Formula; Symmetry; Theory; Result
TiZrPbRaO6; P4mm, no. 99; r2SCAN; "number of 6s electrons per lead atom in filled states 1.8; barycentre of the filled part of the Pb 6s band referenced to the valence band edge Ev -6.01 eV; number of 6p electrons per lead atom in filled states 0.9; barycentre of the filled part of the Pb 6p band referenced to the valence band edge Ev -3.30 eV; number of 4d electrons per zirconium atom in filled states 1.9; barycentre of the filled part of the Zr 4d band referenced to the valence band edge Ev -3.03 eV"
FeSeS; P2_1/c, no. 14; r2SCAN; "number of 3d electrons per iron atom in filled states 6.9; barycentre of the filled part of the Fe 3d band referenced to the valence band edge Ev -1.43 eV; number of 4p electrons per selenium atom in filled states 4.2; barycentre of the filled part of the Se 4p band referenced to the valence band edge Ev -4.28 eV; number of 3p electrons per sulfur atom in filled states 4.4; barycentre of the filled part of the S 3p band referenced to the valence band edge Ev -4.61 eV"
Au2Y2GeSi; P3m1, no. 156; r2SCAN; "number of 4d electrons per yttrium atom in filled states 2.1; EF-referenced center of mass of the occupied Y 4d partial DOS -3.29 eV; number of 5d electrons per gold atom in filled states 9.5; EF-referenced center of mass of the occupied Au 5d partial DOS -5.86 eV; number of 4s electrons per germanium atom in filled states 1.4; EF-referenced center of mass of the occupied Ge 4s partial DOS -9.39 eV"
SmHP4O12; P-1, no. 2; r2SCAN; "number of 2p electrons per oxygen atom in filled states 5.0; barycentre of the filled part of the O 2p band referenced to the valence band edge Ev -2.66 eV"
Ba3Nb6Si4O26; P-62m; r2SCAN; "number of 5p electrons per barium atom in filled states 5.9; barycentre of the filled part of the Ba 5p band referenced to the valence band edge Ev -10.29 eV; number of 4d electrons per niobium atom in filled states 2.5; barycentre of the filled part of the Nb 4d band referenced to the valence band edge Ev -3.56 eV; number of 3p electrons per silicon atom in filled states 0.9; barycentre of the filled part of the Si 3p band referenced to the valence band edge Ev -4.28 eV"
OsY3; Pnma, no. 62; r2SCAN; "number of 4d electrons per yttrium atom in filled states 2.0; EF-referenced center of mass of the occupied Y 4d partial DOS -1.71 eV; number of 5d electrons per osmium atom in filled states 7.3; EF-referenced center of mass of the occupied Os 5d partial DOS -2.09 eV"
V5W2Al; I4/mmm; r2SCAN; "number of 3d electrons per vanadium atom in filled states 3.9; EF-referenced center of mass of the occupied V 3d partial DOS -1.49 eV; number of 5d electrons per tungsten atom in filled states 5.1; EF-referenced center of mass of the occupied W 5d partial DOS -2.22 eV; number of 3p electrons per aluminum atom in filled states 2.7; EF-referenced center of mass of the occupied Al 3p partial DOS -2.76 eV"
ZnCuTi4N2; P-6m2, no. 187; r2SCAN; "number of 3d electrons per titanium atom in filled states 2.8; EF-referenced center of mass of the occupied Ti 3d partial DOS -2.35 eV; number of 3d electrons per copper atom in filled states 9.7; EF-referenced center of mass of the occupied Cu 3d partial DOS -3.02 eV; number of 3d electrons per zinc atom in filled states 9.9; EF-referenced center of mass of the occupied Zn 3d partial DOS -6.97 eV"